| crystal | symmetry | case | functional | remark | result |
|---|---|---|---|---|---|
| CuGa2AsSe2(010) slab | Cmc2_1, orthorhombic | 10.3 Å film | PBEsol+D3(BJ) | doubtful: it includes the strain energy of another functional's geometry | surface energy 0.7 J/m² |
| Ni3Pt | P63/mmc | - | WC | doubtful: it includes the strain energy of another functional's geometry | formation enthalpy 0.0 eV atom⁻¹ |
| Gd2BiO2 | Fmmm, orthorhombic | - | vdW-DF2 | - | density of states within about 0.4 eV of the Fermi energy 0.211 states/eV per atom; degree of spin polarisation around EF -37.68 %; maximum atom-resolved spin moment 6.735 Bohr magnetons |
| Cr3Si-type Nb3Si | - | Sn dopant on a Si site, 1 in 8 | LDA | - | density of states within about 0.4 eV of the Fermi energy 1.085 states/eV per atom |
| Na3LiWO5 | P-1, triclinic | neutral O vacancy (site 4 of 5), 40-atom cell | HSE06 | - | mean radial shift ⟨Δr⟩ of the defect's first neighbours (negative if inward) 0.033 Å; max. displacement of host atoms 0.180 Å |
| ordered Mg0.5Cd0.5O(010) slab | Pmmn, orthorhombic | 6.7 Å film | PBEsol | - | electron affinity (EA) 3.7 eV |
| ordered Zn0.2Cd0.8Se | I-4, tetragonal | - | HSE06 | - | median energy of optical excitations 6.169 eV |
| La2Fe2Al2C(010) slab | C2/m, monoclinic | 8.4 Å film | r2SCAN | - | density of states within about 0.2 eV of the Fermi energy 0.860 states/eV per atom |
| Nb2MoCN2 | P3m1, trigonal | Pb dopant on a Nb site (next to 3 C and 3 N), 1 in 8 | AM05 | doubtful: it includes the strain energy of another functional's geometry | ΔE_sub 6.3 eV |
| Li3ScB2O6 | P2_1/c, monoclinic | Si dopant on a B site, 1 in 8 | PBEsol | - | net μ_spin per cell 1 Bohr magnetons; maximum atom-resolved spin moment 0.203 Bohr magnetons |
| Cu4As | I4/m | (110) surface, 8.2 Å film | r2SCAN | - | calculated band gap 0.0 eV |
| MgZr3Rh4 | R-3m | (11-20) surface, 9.1 Å film | r2SCAN | - | surface energy 1.5 J/m² |
| Sn4Ge2STe5 | P3m1, trigonal | neutral Sn vacancy (site 2 of 4), 36-atom cell, from the pure elements | r2SCAN+SOC | doubtful: it includes the strain energy of another functional's geometry | formation enthalpy 0.6 eV |
| La3MoO6 | R-3, rhombohedral | neutral H in an interstitial position, 40-atom cell | AM05 | not the ground state | net μ_spin per cell 11 Bohr magnetons; maximum atom-resolved spin moment 2.383 Bohr magnetons |
| CsCrSe2(11-20) slab | R-3m, rhombohedral | 5.8 Å film | HISS | - | net spin moment 0.8 μB per atom |
| Sr2Ga3(100) slab | Fdd2, orthorhombic | 7.8 Å film | r2SCAN | - | surface energy 0.7 J/m² |